We ran r2SCAN-L on ZrTi5AlSb2 in Amm2 (remark: doubtful: it includes the strain energy of another functional's geometry) and found that its ΔE_f is -0.40 eV per atom.
When Ti3Pd2NiGa2Al in Amm2 is calculated with PBEsol, the ΔE_f is -0.64 eV per atom.
When Ti2SiSbTe2 in P-4m2 is calculated with optB88-vdW, the ΔE_f is -0.44 eV per atom.
When Zr4PtCu in I422 is calculated with SevenNet-l3i5 (machine-learned potential), the ΔE_f is -0.43 eV per atom.
We ran PBEsol on NaCrF6 in Fm-3m and found that its ΔE_f is -2.44 eV per atom.
We ran PBEsol on Mn3P4 in Immm and found that its ΔE_f is -0.03 eV per atom.
When Y4SnN5 in I4/m is calculated with BEEF-vdW, the ΔE_f is -1.25 eV per atom.
We ran PET-OMAD-S (machine-learned potential) on Na2AgPd3Al4 in P-4m2 (remark: doubtful: it relaxed to a cell whose proportions differ from the given one's by over 8%) and found that its ΔE_f is -0.36 eV per atom.
We ran HSE06 on Ag2ScAlS2Te2 in C2 and found that its ΔE_f is -0.85 eV per atom.
We ran PBEsol on AuNbN2 in R-3m and found that its ΔE_f is -0.42 eV per atom.
When Hg2Cd5S7 in I-4m2 is calculated with optB88-vdW (remark: doubtful: it includes the strain energy of another functional's geometry), the ΔE_f is -0.57 eV per atom.
When Ag2InGaS4 in P-3m1 is calculated with r2SCAN, the ΔE_f is -0.49 eV per atom.